Computed values

AsBrCl4 (space group F-43m); rev-vdW-DF2 (remark: the magnetic order is undecided); max. atomic moment: 0.57 μ_B; magnetisation μ0M: 0.03 T; absolute value of the spin polarization at EF: 84 %; energy change from FM to the most stable non-FM ordering: 4.5 meV per magnetic atom